Formula	Space group	Case	Theory	Remark	Result
ZrTi7N4	Amm2	-1% uniaxial strain along [001]	GFN1-xTB (tight binding)	-	volume per atom 12.4 Å^3/atom
Al₂Ta₃Ti₃C₄	P3̄m1	-1.2% biaxial strain in the (0001) plane	WC	-	average DOS within approximately ±0.4 eV of the Fermi level 0.283 states/eV per atom
FeRe₂Sr₃O₉	P6₃mc	-	PBE+U	-	heat of formation -2.49 eV/atom
NiCu3	Pmm2	-	RPBE	doubtful: it includes the strain energy of another functional's geometry	heat of formation 0.08 eV/atom
Al₂GaN₃	Cm	Cm order with 44% unlike pairs	MACE-MPA-0 (machine-learned potential)	-	heat of formation -1.15 eV/atom
Hg2CuTi-type CoTi₂Si	-	+2% biaxial strain in the (001) plane	r2SCAN meta-GGA	-	highest spin moment of any atom 1.418 μB
Nb2S3Se	-	sheet	DFT (PBEsol)	-	average DOS within approximately ±0.2 eV of the Fermi level 0.814 states/eV per atom; average in-plane Young's modulus of the sheet 92.20 N/m
Al2PAs	P3m1	on the lattice of Ga2PAs	GFN1-xTB (tight binding)	-	elastic constant C44 25.05 GPa; ν_VRH 0.243; isotropic aggregate VP 5.391 km s⁻¹; transverse elastic wave velocity in the polycrystal 3.143 km s⁻¹; Debye temperature ΘD from the average sound velocity 363.8 K
ordered Sn₀.₇₅Si₀.₂₅	P4̄m2	+1.6% uniaxial strain along [110]	r2SCAN meta-GGA	-	volume per atom 31.3 Å^3/atom
Ti2SiGe	Pmmm	-0.75% biaxial strain in the (001) plane	DFT (PBE)	doubtful	total energy per atom referenced to zero strain 1.378 meV atom⁻¹
NiClI	-	two-dimensional crystal, +2.4% biaxial strain in its plane	MACE-MPA-0 (machine-learned potential)	-	total energy per atom referenced to zero strain 6.838 meV atom⁻¹; mean normal membrane stress (tension positive) 1.064 N/m
AlBN₂	P3m1	at 4 GPa	PBE0@PBE	-	calculated bandgap 6.16 eV
GaAg₆Sb	Pmm2	-	DFT-LDA	-	average DOS within approximately ±0.2 eV of the Fermi level 0.261 states/eV per atom
CdMnO2	R-3m	-2.4% biaxial strain in the (0001) plane	DFT (PBE)	doubtful	average DOS within approximately ±0.2 eV of the Fermi level 0.195 states/eV per atom; spin polarization near EF 83.12 %
Li2CrTe2	P-4m2	-	DFT (PBEsol)	-	net magnetization 0.80 μB/atom
AlGaIn₂Sb₄	P3m1	+2.4% biaxial strain in the (0001) plane	DFT (PBEsol)	without LO-TO splitting	highest phonon wavenumber at q = 0 (without LO–TO splitting) 297 cm⁻¹
C54 TiGe2	Fddd	+3.6% shear strain between [010] and [001]	DFT (PBEsol)	-	mean nearest-neighbour distance 2.604 Å; minimum distance from Ti to its nearest neighbors 2.604 Å; maximum first-shell Ti–neighbour separation r_max 2.887 Å
Ti₂CN	R3̄m	+3% biaxial strain in the (0001) plane	PET-OMAD-S (machine-learned potential)	-	total energy per atom referenced to zero strain 26.22 meV atom⁻¹; average of the two in-plane principal stresses (tension taken as positive) 13.99 GPa
ordered AlP₀.₂₅As₀.₇₅	Cm	-	LAK	-	volume per atom 22.8 Å^3/atom
PbSnS2	-	sheet, +1.5% biaxial strain in its plane	DFT (PBE)	doubtful	E_vac − E_VBM 4.92 eV
WHf₂SiO₈	I4̄m2	-	DFT (PBEsol)	doubtful: a missing or small moment may come from starting with too little spin, or none	average DOS within approximately ±0.4 eV of the Fermi level 0.442 states/eV per atom
SnPbI₆	R3	-2.4% uniaxial strain along [11-20]	PBE0@PBE	-	calculated smallest valence-to-conduction band gap at the same k-point 2.082 eV
InGaSb2	Cm	Cm order with 54% unlike pairs	MACE-MPA-0 (machine-learned potential)	-	arithmetic mean of the Voigt and Reuss shear moduli 21.18 GPa; Hill-averaged Young's modulus 54.86 GPa; highest zone-center phonon frequency of the computed cell 195.9 cm⁻¹; energy per atom referenced to the Cm-ordered phase with 58% unlike pairs 4.220 meV atom⁻¹; ν_VRH 0.295; theoretical Vickers hardness (Hv, empirical model) 3.198 GPa
GaInCu₂Se₄	I4̄	-	DFT (PBEsol)	-	lattice constant a 5.655 Å; c-axis length 11.34 Å; density 5.746 g/cc; mean nearest-neighbour distance 2.417 Å